Computed values

ScAl(BO3)2 (10-14) in R-3, no. 148 (O-terminated, with O and B beneath) was studied in DFT (r2SCAN), where its displacement of surface oxygen atoms away from the middle of the slab equals -0.09 Å.
intermetallic Nb3Au2 (001) in I4/mmm, no. 139 (Au-terminated, with Nb beneath) was studied in DFT (r2SCAN), where its displacement of surface gold atoms away from the middle of the slab equals -0.01 Å.
Within DFT (r2SCAN), intermetallic UPtGa5 (001) in P4/mmm, no. 123 (terminated by half a plane of Pt, with 2 Ga beneath) is found to have a displacement of surface platinum atoms away from the middle of the slab of -0.65 Å.
intermetallic CaRh2Sn2 (101) in P4/nmm, no. 129 (terminated by half a plane of Ca, with RhSn beneath) was studied in DFT (r2SCAN), where its displacement of surface calcium atoms away from the middle of the slab equals -0.48 Å.
Within r2SCAN+rVV10, B8 magnesium telluride (10-10) (Te-terminated, with 2 Mg beneath) is found to have a displacement of surface tellurium atoms away from the middle of the slab of 0.06 Å.
The (10-10) surface of BaZnSn in P63/mmc (ending in Zn (out of ZnSn) over Sn (out of ZnSn) and 2 Ba) was studied in DFT (r2SCAN), where its displacement of surface zinc atoms away from the middle of the slab equals -0.40 Å.
Within r2SCAN+rVV10, the (101) surface of BeSnSb2 in I-42d (ending in half a plane of Sb over Be) is found to have a displacement of surface antimony atoms away from the middle of the slab of -0.09 Å.
alpha-TiAu (100) (terminated by half a plane of TiAu, with TiAu beneath) was studied in DFT (r2SCAN), where its displacement of surface titanium atoms away from the middle of the slab equals -0.29 Å and its displacement of surface gold atoms away from the middle of the slab equals -0.13 Å.
Within DFT (r2SCAN), the (100) surface of Ca3HfZr2N6 in C2/m (ending in N over CaZr, N, N and CaHf) is found to have a displacement of surface nitrogen atoms away from the middle of the slab of -0.11 Å.
The (001) facet of MgIn2SnAs4 (magnesium indium tin arsenide) in I-42m, no. 121 (terminated by half a plane of In, with 2 As beneath) was studied in r2SCAN+rVV10, where its displacement of surface indium atoms away from the middle of the slab equals -1.23 Å.
Sr5SeS4 (010) in C2/m, no. 12 (Sr5SeS4-terminated, with Sr5SeS4 beneath) was studied in r2SCAN+rVV10, where its displacement of surface strontium atoms away from the middle of the slab equals -0.16 Å, its displacement of surface sulfur atoms away from the middle of the slab equals -0.08 Å and its displacement of surface selenium atoms away from the middle of the slab equals 0.12 Å.
Within DFT (r2SCAN), the (001) facet of CeIr2Si (cerium iridium silicide) in I41/amd, no. 141 (Ir-terminated, with Ce beneath) is found to have a displacement of surface iridium atoms away from the middle of the slab of -0.14 Å.
Ba3ZnTiWO9 (11-20) in P63mc, no. 186 (terminated by 2 O, with O beneath) was studied in DFT (r2SCAN), where its displacement of surface oxygen atoms away from the middle of the slab equals -0.14 Å.
Within r2SCAN+rVV10, cubic potassium bromoplatinate (331) in Fm-3m, no. 225 (terminated by 2 Br (out of KBr3), with KBr (out of KBr3) and Pt beneath) is found to have a displacement of surface bromine atoms away from the middle of the slab of -0.06 Å.
The (12-2) facet of Li2CuW2O8 (lithium copper tungsten oxide) in P-1, no. 2 (terminated by O (out of LiO4), with LiO4, CuW2, LiO3 (out of LiO4) and LiO4 beneath) was studied in DFT (r2SCAN), where its displacement of surface oxygen atoms away from the middle of the slab equals 0.11 Å.
Within DFT (r2SCAN), the (001) surface of BaHf(PO4)2 in C2/m (ending in half a plane of Ba over O) is found to have a displacement of surface barium atoms away from the middle of the slab of -0.33 Å.
The (111) surface of La2Cu3Ga in Fmmm (ending in CuGa over 2 La) was studied in DFT (r2SCAN), where its displacement of surface copper atoms away from the middle of the slab equals -0.26 Å and its displacement of surface gallium atoms away from the middle of the slab equals -0.04 Å.
Cu9O2(PO4)4(OH)2 (010) in P-1, no. 2 (O-terminated, with CuO beneath) was studied in DFT (r2SCAN), where its displacement of surface oxygen atoms away from the middle of the slab equals -0.19 Å.
Within DFT (r2SCAN), Mn5Si3-type Y5Si3 (0001) (terminated by half a plane of Y, with Y3Si3 beneath) is found to have a displacement of surface yttrium atoms away from the middle of the slab of -0.16 Å.
The (001) surface of MnGaSn in I4/mmm (ending in Sn over Ga) was studied in DFT (r2SCAN), where its displacement of surface tin atoms away from the middle of the slab equals 0.22 Å.
SrMnSbF (101) in P4/nmm, no. 129 (Sr-terminated, with MnF beneath) was studied in DFT (r2SCAN), where its displacement of surface strontium atoms away from the middle of the slab equals -0.37 Å.
Within DFT (r2SCAN), dimolybdenum nitride (10-11) in P63/mmc, no. 194 (N-terminated, with Mo beneath) is found to have a displacement of surface nitrogen atoms away from the middle of the slab of -0.21 Å.
Within r2SCAN+rVV10, C3H5LiO4 (10-2) in P21/c, no. 14 (terminated by half a plane of H, with LiO beneath) is found to have a displacement of surface hydrogen atoms away from the middle of the slab of 0.01 Å.
Within DFT (r2SCAN), monoclinic LaPt2Ge2 (001) in P21/c, no. 14 (Pt-terminated, with LaPtGe beneath) is found to have a displacement of surface platinum atoms away from the middle of the slab of -0.46 Å.